monoclinic GeSi3C3Sn (Pm), uniaxial strain ε = +0.75% along [001] | TPSS | calculated E_gap 0.00 eV
cubic CoPtNi6 (Fm-3m) | LDA | calculated E_gap 0.00 eV
cubic Ni4In5Ga3 (P-43m), at the lattice parameters of Pt4In5Ga3 | AM05 | calculated E_gap 0.00 eV
alpha-quartz SiO2 (P3221), +1% biaxial strain parallel to (0001) | mBJ | calculated E_gap 8.37 eV; vs experiment: unstrained SiO2 (quartz, P3121): band gap 9.0 eV (approximate)
Cd2HgSSe2 (I-4m2) | PBE (remark: doubtful: the gap is so narrow that the bands may be crossed or inverted) | calculated E_gap 0.06 eV
GeSi3O8 (P-4m2), at 6 GPa | PBE | calculated E_gap 4.98 eV
gamma-InSe (R3m) | r2SCAN | calculated E_gap 0.69 eV; vs experiment: band gap 1.25 eV (γ, single crystal, 298 K, PL peak energy, exfoliated multilayer flake about 20 nm thick, photoluminescence)
Mo2CoAl (F-43m), on the lattice of Cr2CoAl | PW91 | calculated E_gap 0.00 eV
monoclinic Mg7ZnO8 (P2/m), P = 3 GPa | PBE | calculated E_gap 3.75 eV
ZrO2 (P42/nmc), +2% uniaxial strain along [001] | HSE06@PBE | calculated E_gap 6.17 eV; vs experiment: unstrained ZrO2 (tetragonal, P42/nmc): band gap 5.8 eV
monoclinic Ta3VN4O4 (Cm), at the lattice parameters of Ta3NbN4O4 | r2SCAN | calculated E_gap 1.36 eV
monoclinic Sn3S2Se4 (C2/m), C2/m ordered phase, 33% dissimilar pairs | HSE06@PBE | calculated E_gap 1.11 eV